Calculated properties

MgMo3S4 in P-1, Sc substituting for Mg, 1 in 4 by DFT (PBEsol) (remark: doubtful: the moment doesn't fit the electron count, so bands are partly filled on this k-mesh) => total magnetization of the cell 0.669 μB, max. atomic spin moment ms 0.151 μB
CuFeI4 in C2, Mn substituting for Fe, 1 in 6 by r2SCAN meta-GGA => total magnetization of the cell 1 μB, max. atomic spin moment ms 4.374 μB
monoclinic Cu2SiS3 in Cc, molybdenum at the silicon position, substituted fraction x = 1/6 by DFT (PBEsol) => total magnetization of the cell 2 μB, max. atomic spin moment ms 1.008 μB
AgCoF4 in Cmmm, Ir substituting for Co, 1 in 4 by MS-B86bl (remark: not the ground state) => total magnetization of the cell 10.04 μB, max. atomic spin moment ms 2.939 μB